Within DD-PBE0 on HSE06 geometries, a missing O atom adjacent to substitutional Li on the Ga site (v_O–Li_Ga) in beta-Ga2O3 (charge +1, spin 1/2, on the Ga site with 4 O at a mean 1.84 Å and the O site with 3 Ga at a mean 1.91 Å, about C1 symmetry, nucleus: Ga with 4 O at 1.83 to 1.86 Å, 3.32 Å from the atom with the most spin) (remark: the isotropic part lacks core polarization) is found to have an isotropic ⁶⁹Ga hyperfine coupling a of -15.2 MHz and an axial ⁶⁹Ga hyperfine coupling b (A∥ = a + 2b) of 0.51 MHz.

Within r²SCAN on HSE06 geometries, K on Ga's site in wurtzite GaN (P63mc) (charge -1, spin 1/2, about Cs symmetry, nucleus: Ga with 4 N at 1.94 to 1.98 Å, 4.95 Å from the atom with the most spin) (remark: the isotropic part lacks core polarization; in a test radical the isotropic part was over 25% off the all-electron value) is found to have an isotropic ⁶⁹Ga hyperfine coupling a of -6.03 MHz and an axial ⁶⁹Ga hyperfine coupling b (A∥ = a + 2b) of 0.13 MHz.